At the DFT-r2SCAN level, BiHgNa₂ (Cmcm) (remark: doubtful) shows an average DOS within approximately ±0.2 eV of the Fermi level of 0.290 states/eV per atom.
At the SG4 level, ordered Hf₁.₅Ti₀.₅BiP (P3m1) shows an average DOS within approximately ±0.2 eV of the Fermi level of 0.286 states/eV per atom.